Crystal; Symmetry; Functional; Calculated minimum direct band gap [eV]
RaSr3Pd2O4F4; P4mm; HSE; 1.70